crystal; space group; case; method; remark; result
La2AgCu; Pmc21, orthorhombic; -; MACE-MPA-0 (machine-learned potential); -; compression modulus 46 GPa
Au2Ag2GaSn7; P1, triclinic; widely separated impurity pair; MS-B86bl; doubtful: it includes the strain energy of another functional's geometry; pair association energy (negative favors association) 0.015 eV
4H-niobium diselenide; -; phosphorus replacing selenium (site 1 of 4), 1 out of 24; TM; -; mean density of states in a window of roughly ±0.4 eV centred on EF 0.726 states/eV per atom
TiFe2Co5; I4/mmm, tetragonal; (100) surface plane, 7.7 Å slab; PET-OMat-S (machine-learned potential); -; specific surface energy 2.2 J/m2
MoRu3Si2; -; (110) thin film, approximately 8 Å thick, indexed in the ordered unit cell, with Pt on the outermost Ru sites; HSE06; -; work function 4.7 eV
NbPt4Pd2; C2/m, monoclinic; (110) surface plane, 10.7 Å slab; r²SCAN+SOC; -; work function 5.1 eV
CrCoB; Fmmm, orthorhombic; (110) surface plane, 3.5 Å slab; PBEsol+SOC; doubtful; net magnetization 0.6 Bohr magnetons per atom
HfPd12In3; P4/mmm, tetragonal; platinum replacing palladium (site 2 of 5), 1 out of 24; HISS; -; mean density of states in a window of roughly ±0.4 eV centred on EF 0.319 states/eV per atom
La3Se4; I-43d; -; r²SCAN; -; mean density of states in a window of roughly ±0.4 eV centred on EF 0.731 states/eV per atom
Nb4N5; I4/m, tetragonal; (110) surface plane, 4.8 Å slab; PBEsol+DMFT; -; "largest persistent d-electron local moment in the paramagnet 0.060 μ_B; maximum equal-time d-shell moment 1.582 μ_B; m*/m_band 1.085"
Mg8Pt2Ni; C2/m, monoclinic; (110) surface plane, 4.3 Å slab; WC; -; work function 2.4 eV
HgSnBi2; Fm-3m, cubic; (110) surface plane, 10.8 Å slab; HSE06; doubtful; work function 4.1 eV